DFT results

Calculations on C on Si's site next to O on C's site in 4H-SiC [P63mc] (4H polytype, charge 0, on the Si site with 4 C at 1.88 to 1.89 Å and the C site with 4 Si at 1.88 to 1.90 Å, atom: C with 3 C at 1.60 to 1.61 Å, part of the defect) with PBEsol ΔSCF on r2SCAN geometries (remark: such values missed their lab check) yield a C 1s core-level binding energy shift relative to the average over C sites in the perfect crystal of 1.10 eV. With r2SCAN-D4//ωB97X-D3(BJ), we obtain for the gas-phase dissociative ionization e⁻ + TiCl(OEt) → TiCl + OEt⁺ (rearranged) + 2 e⁻ (remark: not checked against measurements) a thermochemical onset at 0 K of 11.10 eV. With rev-vdW-DF2 with HSE06 band edges, we obtain for a carbon dopant on a germanium site (C_Ge) in tetragonal GeO2 (each chemical potential set to the energy per atom of the pure element) (remark: not checked against measurements) a midgap formation energy of 4.86 eV and a defect charge state q (E_F at midgap) of 0.00 e. Calculations on gaseous Sn(NCO)4 (name: tetrakis(isocyanato)tin) with ωB97M-V//ωB97X-D3(BJ) yield an energy change on structural relaxation of the cation after vertical ionization of -0.65 eV and an E(anion, optimized) − E(anion, neutral geometry) of -1.90 eV. Calculations on a free-standing (100) nanosheet of β-Ga2O3 (C2/m) containing 6 layers of cations (indexed on a 12.2 × 3.0 × 5.8 Å cell, 2×1 cell, with 1 × (O replaced by 2 Cl) on each face per 35 Å² cell) with r2SCAN+rVV10 (remark: not checked against measurements) yield an effective CN in cation plane 1, numbered from the surface inward and averaged over both faces of 4.1, an effective CN in cation plane 2, numbered from the surface inward and averaged over both faces of 4.9 and an effective CN in cation plane 3, numbered from the surface inward and averaged over both faces of 4.9. Calculations on the reaction chd* → cyclo[CH2CHCHCHCHCH]* + H* on Si-terminated C49-TiSi2(021) (axes a < c < b) (chd: 1,3-cyclohexadiene) with RPBE//rev-vdW-DF2 yield a transition-state energy relative to the adsorbed reactant of 0.89 eV and a transition-state energy referenced to the vapour-phase reactant of 0.90 eV. With HSE, we obtain for an interstitial boron atom (B_i) in Si2CN4 [Aea2] a shortest B–N separation, defect charge +3 of 1.44 angstrom, a shortest B–N separation, defect charge +1 of 1.32 angstrom, a shortest B–N separation, defect charge 0 of 1.34 angstrom, a shortest B–N separation, defect charge -1 of 1.47 angstrom, a shortest B–N separation, defect charge -2 of 1.48 angstrom and a shortest B–C separation, defect charge -3 of 1.57 angstrom. Calculations on AlN [P6_3mc] (wurtzite, (11-20)[0001] shear, all other stress components relaxed) with r²SCAN (remark: not checked against measurements; in r2SCAN an instability sets in before the peak) yield an engineering shear strain γ_m corresponding to the stress maximum of 28 %. With LAK ΔSCF on r2SCAN geometries, we obtain for a Zn atom (neighbours O at 1.94, 2.02, 2.03, 2.15 and 2.31 Å; nearest metal In at 2.94 Å; 2.32 Å from the defect) at interstitial H (charge +1; as a hydroxyl; nearest metals Zn at 2.3 Å, In at 2.4 Å, Ga at 2.5 Å, Zn at 2.7 Å and In at 3.0 Å) in a-InGaZnO (In:Ga:Zn = 4:2:3) (remark: not checked against measurements; a learned potential made the glass; includes a lasting rearrangement of the glass; without the cell's charged background, about 0.2 eV higher per unit of positive charge) a XPS chemical shift ΔE_b of the Zn 2p level relative to its mean in the defect-free film of 0.46 eV. With r2SCAN ΔSCF on r2SCAN+rVV10 geometries, we obtain for a C atom (bonded to 3 H and Al; one of 2 alike) of intact adsorbed AlMe2(OiPr) on (0001)-oriented β-Si3N4 with surface concentrations of 6.0 × 10¹⁴ NH2/cm² and 6.0 × 10¹⁴ NH/cm² (0.67 nm⁻² coverage) (remark: not checked against measurements) a C 1s photoelectron binding-energy shift ΔE_b, taking C bonded to 3 H and Al in gaseous Me2Al(O-i-Pr) as zero of -2.41 eV, an initial-state part of the C 1s shift (relative to C bonded to 3 H and Al in gaseous AlMe2(OiPr)) of -1.47 eV and a final-state (screening) part of the C 1s shift (relative to C bonded to 3 H and Al in gaseous AlMe2(OiPr)) of -0.94 eV. Calculations on H_i diffusion in PtAl2 [Fm-3m] (at the top of the highest barrier on the 3D diffusion pathway, 2 Al and 2 Pt neighboring H) with r²SCAN (remark: the saddle has a very soft mode, so its vibrations are rough) yield an energy ħω of the lower of the two H modes transverse to the diffusion path (frozen lattice) of 31 meV and a higher H vibrational frequency ħω normal to the jump path in a rigid host lattice of 212 meV. With r2SCAN-D4//ωB97X-D3(BJ), we obtain for the appearance of I⁺ from gaseous CF3CH2I under electron impact (co-products: CF3CH2 + 2 e⁻) (parent molecule: 1,1,1-trifluoro-2-iodoethane) a thermochemical onset at 0 K of 12.53 eV. Calculations on a germanium dopant on a boron site (Ge_B) in Al7BN8 [Cm] (ordered phase of the alloy) with HSE (remark: the host's gap may be too narrow; this method missed its lab check) yield a (+1/-1) CTL above the VBM of 3.93 eV and a (+1/-1) CTL below the CBM of 1.13 eV. Calculations on an interstitial phosphorus atom (P_i) in ZnSe with HSE (remark: a lower state may be missing; a charge may not be stable; a further charge may be stable; this method missed its lab check) yield a max. stable charge state q of 3 e. With CCSD(T)//PBE0-D3(BJ), we obtain for the gas-phase reaction As(iBu)Cl2 → AsCl2 + iBu a bond dissociation enthalpy (BDE) at 298 K of 261.9 kJ/mol. Calculations on the gas-phase ion-pair formation e⁻ + SiMe2(vinyl) → SiMe2⁺ + C2H3⁻ + e⁻ with PBE0-D3(BJ)//ωB97X-D3(BJ) (remark: not checked against measurements) yield a thermochemical onset at 0 K of 10.30 eV. With r²SCAN, we obtain for an interstitial magnesium atom (Mg_i) in diamond (C) (remark: a lower state may be missing) a number of unpaired electrons (q = +2) of 0.0, a number of unpaired electrons (q = +1) of 1, a number of unpaired electrons (q = 0) of 0.0 and a μ_Mg in the PAW sphere at defect charge state q = +1 of 0.03 μ_B. Calculations on La,Al-codoped polar orthorhombic (Pca2_1) Hf0.5Zr0.5O2 with La on 6.25% and Al on 6.25% of the cation sites and compensating vacancies on 3.12% of the O sites (fully relaxed, single Hf14Zr14La2Al2O62 SQS) with r²SCAN (remark: the polar phase is strongly distorted) yield a one third of the trace of the static dielectric tensor at fixed strain of 29.3, a static dielectric tensor component ε_11 at fixed strain, with 1 along the long axis a of 21.2, an ε_22^S (static) of 28.3 and a static relative permittivity ε_r along the polar c-axis at constant strain of 38.5. Calculations on perovskite (SrTiO3)_4 containing 1 substitutional Hf at Ti positions ((001) film, +3% epitaxial strain, P2 structure) with r2SCAN+rVV10 (remark: not checked against measurements; for one orientation of the dopants) yield a maximum O displacement from the ideal position of 0.31 angstrom. Calculations on HfCl4 adsorbed on bare amorphous HfO2 (1.19 nm² cell, gas at 10 Pa) with transition-state theory on optB88-vdW//r2SCAN+rVV10 (remark: not checked against measurements; one patch of a glass that a learned potential made; the adsorbed molecule has a nearly broken bond) yield a log10 of the equilibrium fractional coverage of the molecular (non-dissociated) precursor state at 250 °C, ignoring its reactions of 0.0. Calculations on the reaction [C6H17N2Si]* + Hf(NEtMe)4 → NEtMe* + [C6H17N2Si]Hf(NEtMe)3* (Hf(NEtMe)4 = tetrakis(ethylmethylamido)hafnium) at a full inhibitor layer of bis(dimethylamino)dimethylsilane (bound by SiMe2(NMe2)2 → SiC6H17N2* + ½ H2; 1.9 per nm²) on bare Ru(0001) (1.57 nm² cell, gas at 10 Pa) with transition-state theory on optB88-vdW//r2SCAN+rVV10 (remark: not checked against measurements; from a constrained structure, not a true saddle; with estimated vibrations) yield a log10(k/s⁻¹) from the adsorbed state at 250 °C of -20.1. Calculations on the second transition state in the aqueous cleavage of the Si-H bond of Si(OSiH3)3-H (a cluster model of silicon's native oxide) by HF with acetic acid (3 further explicit waters, etchant at 1 mol/L, its parts already together, associative path; at this point: Si-H breaks and H transfer) with ωB97M-V/SMD//B3LYP-D4 yield a Wiberg index of the scissile Si–H bond to the leaving group of 0.32, an intrinsic atomic orbital partial charge on the central silicon atom of 1.84 e and an IAO charge on the leaving H of -0.31 e. Calculations on the reaction HCl(g) → HCl(surface, split or whole) on originally adsorbate-free amorphous Al2O3 following an uptake of 7.2 HCl per nm² (surface area of 1.11 nm² per cell) with r2SCAN+rVV10 (remark: not checked against measurements; a rebuilt layer, which a real surface needn't reach; one patch of a glass that a learned potential made) yield an average reaction energy from zero to this coverage of -1.32 eV and an incremental reaction energy, averaged from 5.4 per nm² up to this coverage of -0.79 eV. With HSE, we obtain for H interstitial near the Si(111) interface with SiO2 (amorphous SiO2 layer, 0.1 Å away from interface 2, bonded to 2 silicon atom(s) when the charge is +1 and 1 when it is -1) (remark: one site in one model; this method missed its lab check) a +1/-1 trap level above the silicon valence band edge of 0.89 eV, an E_C − E_t (+1/-1, Si) of 0.23 eV, a (+1/-1) charge transition level above the VBM of amorphous SiO2 of 4.54 eV and a depth of the (+1/-1) defect level below the conduction band edge of amorphous SiO2 of 2.93 eV.